Computed values

Crystal & System & Functional & Remark & Result \\
\hline
Pca21 Hf0.5Zr0.5O2 with Se replacing 3.12% of the anions & no applied stress, one quasirandom Hf16Zr16O62Se2 supercell, lowest-energy route found for polarity inversion of 32 f.u., path unconstrained & LDA & not checked against measurements; the path passes a structure below both polar states & switching barrier 25.5 meV per formula unit \\
polar orthorhombic HfO2 (space group 29) with a cation-site Sn fraction of 6.25% & (111) epitaxial film, biaxial strain of +2%, alloy modelled by one Hf30Sn2O64 SQS, spatially uniform switching where the spacer layers turn polar and the polar layers turn into spacers & r2SCAN & not checked against measurements & switching barrier 23.1 meV per formula unit; energy of the reversed state relative to the start, with the dopants left in place 0.0 meV per formula unit; spontaneous polarization (half the charge switched along c) 41.7 μC/cm² \\
polar o-Hf0.5Zr0.5O2 co-doped on the cation sublattice with La (12.5%) and W (6.25%) & stress-free, single Hf13Zr13La4W2O64 special quasirandom structure, collective polarization reversal through the Pbcm intermediate with oxygen crossing the cation planes & LDA & not checked against measurements & switching barrier 149.2 meV per formula unit; energy of the reversed state relative to the start, with the dopants left in place 0.7 meV per formula unit; spontaneous polarization (half the charge switched along c) 74.6 μC/cm² \\
polar orthorhombic (Pca21) ZrO2 with Ge on 3.12% of the cation sites and Sn on 3.12% of the cation sites & stress-free, one quasi-random Zr30GeSnO64 cell, uniform polarization reversal with the polar and spacer layers swapping roles & HSE06 on r2SCAN+rVV10 geometries & not checked against measurements; the band's highest image may be no saddle & switching barrier 24.5 meV per formula unit \\